1. the gas-phase dissociation PH2(CF3) → PH2 + CF3: CCSD(T)//ωB97X-D3(BJ) (remark: not checked against measurements) bond strength (BDE, 0 K) 3.07 eV
2. elementary step CH₃CH(CH₃)CHC(CH₃)CH₃* + * → CH₃C(CH₃)CHC(CH₃)CH₃* + H* on Ru(101̄5): optB88-vdW//rev-vdW-DF2 (remark: the same calculation in rev-vdW-DF2 missed its lab check) activation barrier relative to the adsorbed reactant 0.15 eV, E_TS relative to the gas-phase reactant -1.76 eV
3. gas-phase silylation Rh(EtCp)(CO)2 + SiH4 → Rh(SiH3)(CO)2 + EtCpH, EtCpH: 1-ethylcyclopentadiene: PBE0-D3(BJ)//ωB97X-D3(BJ) (remark: not checked against measurements; the saddle lies below the separated products; part of the path wasn't followed, so the barrier may be higher) activation enthalpy at 298 K relative to the separated reactants on the singlet surface 118.3 kJ mol⁻¹
4. ZnI* + * → Zn* + I* on Mo(110), with * a surface site: harmonic transition-state theory on rev-vdW-DF2 (remark: this method missed its lab check on barriers; the path may rise further; the barrier may be far too high, as the path may not begin at the reactant's lowest pose; the path may not begin at the reactant's pose; only an estimate, as no saddle converged) log10 of the site-normalized backward rate constant in s⁻¹ at unit coverages, 300 °C 1.9